According to DFT-PBE, InHF₂ (space group P4/mmm) has an atomic volume of 16.9 Å³/atom.